{"formula": "monoclinic Lu6(BO3)4(CO3)2(C2O4)", "sg": "P21/c, No. 14", "xc": "r²SCAN", "ion-clamped dielectric constant": 2.93, "minimum optical phonon frequency at q = 0 [1/cm]": 39, "highest zone-centre phonon wavenumber with the longitudinal-optical (LO) correction [1/cm]": 1738}
{"formula": "cubic MgNiSn", "sg": "F-43m, No. 216", "xc": "r²SCAN", "average volume per atom [Å^3/atom]": 19}
{"formula": "orthorhombic NaBN", "sg": "Pma2, No. 28", "xc": "r2SCAN+rVV10", "average volume per atom [Å^3/atom]": 20}
{"formula": "tetragonal Li2SrCd2", "sg": "I4/mmm, No. 139", "xc": "r2SCAN+rVV10, for the best-conducting or the mean polarisation", "Epl of the lowest plasmon mode (best-conducting or average polarization) [eV]": 7.13}
{"formula": "triclinic Ti2O3(CNO)2", "sg": "P-1, No. 2", "xc": "r2SCAN+D4", "crystal density [g cm⁻³]": 2.62}
{"formula": "tetragonal copper tungsten selenide (Cu2WSe4)", "sg": "I-42m, No. 121", "xc": "r2SCAN+rVV10", "calculated Eg [eV]": 1.4}
{"formula": "tetragonal CsRb3PtH4", "sg": "I4mm, No. 107", "xc": "r2SCAN+rVV10", "E_form [eV/atom]": -0.3}
{"formula": "tetragonal YbAg2Si2", "sg": "I4/mmm, No. 139", "xc": "r²SCAN", "magnetic moment [Bohr magnetons per atom]": 0.0}
{"formula": "hexagonal SrAuSi", "sg": "P-6m2, No. 187", "xc": "phonons alone in r2SCAN, at 300 K", "electron λ_mfp (300 K, r2SCAN) [nm]": 6.7}
{"formula": "K2PtP", "sg": "Cmcm", "xc": "r2SCAN+rVV10", "E_form [eV/atom]": -0.6}
{"formula": "tetragonal Hg4CdSe5", "sg": "I-4m2, No. 119", "xc": "r2SCAN+rVV10", "width of the photon-energy range with indefinite permittivity [eV]": 0.00, "CIELAB chroma C*ab": 5, "lightness in CIE L*a*b* colour space": 64, "colour coordinate a*": -5, "CIELAB yellow-blue coordinate b*": 1, "α_sol (flat surface) [%]": 71}
{"formula": "InTiTaO6", "sg": "Pna21", "xc": "r²SCAN", "remark": "without LO-TO splitting", "top zone-centre optical mode [1/cm]": 841}